Simulation summary

Calculations on the La-Co-Ni compound La$_{6}$CoNi$_{2}$ in No. 14 with DFT-r2SCAN yield a volume of 29 Å3/atom. With r2SCAN+rVV10, we obtain for As$_{2}$La$_{6}$P$_{3}$Sb in No. 12 a La 5d PDOS at E$_{F}$ (states/eV/La atom) of 0.035, a La 4f PDOS at E$_{F}$ (states/eV/La atom) of 0.009, a Sb 5s PDOS at E$_{F}$ (states/eV/Sb atom) of 0.00, a Sb 5p PDOS at E$_{F}$ (states/eV/Sb atom) of 0.090, an As 4s PDOS at E$_{F}$ (states/eV/As atom) of 0.00 and an As 4p PDOS at E$_{F}$ (states/eV/As atom) of 0.026.